DFT (PBEsol) gives PdLaO4 [P-1] a lowest zone-center optical phonon frequency (negative if imaginary) of 67.12 1/cm.

hybrid DFT (HSE06) predicts that ZrTaPd10 [C2/m] has a calculated energy band gap of 0.00 eV.

DFT (PBEsol) predicts that SnGe3C2 [Cm] (at 4 GPa) has a volume per atom of 15.7 Å³/atom.

MACE-MPA-0 (machine-learned potential) gives B2 FeCo [Pm-3m] (-1.2% isotropic strain within the (110) plane) an E_strain of 4.633 meV/atom and an average in-plane normal stress (+ tensile, − compressive) of -5.422 GPa.

When KTa0.5Nb0.5O3 (alloy) is measured, the refractive index is 2.275 (film, at 488 nm). DFT (r2SCAN) gives NbTaK2O6 [Imm2] (+2% isotropic strain within the (010) plane) a lowest zone-center optical phonon frequency (negative if imaginary) of 142.0 1/cm, an orientationally averaged electronic relative permittivity ε_r,∞ of 4.574 and a static refractive index n(0) averaged over directions of 2.139.

DFT (PBEsol) predicts that Pb2Au2LiNaTe4 [P2] has a lowest zone-center optical phonon frequency (negative if imaginary) of 26.33 1/cm.

LDA+SOC gives IrCuK2H6 [P-3m1] a lowest zone-center optical phonon frequency (negative if imaginary) of -41.45 1/cm.

DFT (r2SCAN) predicts that Ta2TiB4 [Immm] has a unit-cell parameter a of 3.098 Å, a cell parameter along the b axis of 3.272 Å, a cell parameter along the c axis of 13.93 Å, a volumetric mass density of 10.65 g/cc and an average distance from each atom to its closest neighbor of 2.035 Å.

PBE0 gives ordered Sn0.25Si0.75 [P-4m2] a calculated direct band gap of 1.739 eV.

DFT (r2SCAN) gives WTiGe4 [F222] a D(E) averaged from about 0.2 eV below to about 0.2 eV above E_F of 0.347 states/eV per atom, a Drude plasma energy ħω_p averaged over directions of 2.994 eV and a bulk resistivity × MFP, directional mean of 24.27 10⁻¹⁶ Ω m².

PET-OMat-S (machine-learned potential) predicts that CaYCuZn [F-43m] has a ΔH_f of -0.20 eV atom⁻¹.

HISS predicts that Ti2PtSSe5 [P3m1] (at 4 GPa) has a calculated energy band gap of 0.00 eV.

PET-MAD-S 1.6 (machine-learned potential) gives CsFr2H3 [I4/mmm] an isotropic shear modulus μ (Hill approximation) of 7.28 GPa, a VRH-averaged elastic modulus E of 18.27 GPa, a C11 of 20.21 GPa, a C12 of 9.40 GPa, a C13 of 6.68 GPa and a C33 of 25.50 GPa.

LAK gives Ga2IrRu [Fm-3m] a D(E) averaged from about 0.2 eV below to about 0.2 eV above E_F of 0.252 states/eV per atom.

WC gives Co5In3 [Im-3m] a D(E) averaged from about 0.4 eV below to about 0.4 eV above E_F of 1.203 states/eV per atom, a spin polarization near the Fermi level of -54.44 % and a highest spin magnetic moment among all atomic sites of 1.892 μ_B.

MACE-MPA-0 (machine-learned potential) predicts that ZrSc2MgO [P4/mmm] has an isotropic shear modulus μ (Hill approximation) of 53.76 GPa, a VRH-averaged elastic modulus E of 137.2 GPa, a C11 of 142.3 GPa, a C12 of 79.57 GPa, a C13 of 77.94 GPa and a C33 of 163.0 GPa.

PET-MAD-S 1.6 (machine-learned potential) predicts that ThHfF8 [I-4m2] has a C44 of 22.76 GPa, a polycrystalline Poisson's ratio ν (Hill average) of 0.355, an aggregate compressional wave velocity V_P of 3.806 km s⁻¹, a transverse sound velocity v_t of the polycrystalline aggregate of 1.803 km s⁻¹ and an elastic-constant Debye temperature T_D of 252.8 K.

HSE06+D3(BJ) predicts that Sc2S2BrI [Pmm2] (remark: without LO-TO splitting) has a highest Γ-point phonon frequency of 352 1/cm.

PBEsol+D3(BJ) gives ZnSrBaSeO6 [F-43m] (remark: doubtful: the cell and its end members may not have kept one structure) an excess enthalpy over a mechanical mixture of Fm-3m Ba2ZnSeO6 and Fm-3m Sr2ZnSeO6 of 10.51 meV/atom.

MACE-MPA-0 (machine-learned potential) predicts that LiAg2Sc3O6 [C2/m] has a compression modulus of 113 GPa.

DFT (PBEsol) predicts that Al3P2As [P3m1] has a ΔH_f of -0.52 eV atom⁻¹.

Experimentally, unstrained C (diamond, Fd-3m) has a static permittivity of 5.68. DFT (r2SCAN) gives cubic diamond (carbon) ([001], [110] shear strain component = +3.38%) a static dielectric constant of 5.8.

hybrid DFT (HSE06) predicts that Zn2Sr3O5 [Immm] has a calculated energy band gap of 1.55 eV.

PET-OMAD-S (machine-learned potential) predicts that ordered In0.5Al0.5Se [I4/mcm] has a compression modulus of 31 GPa.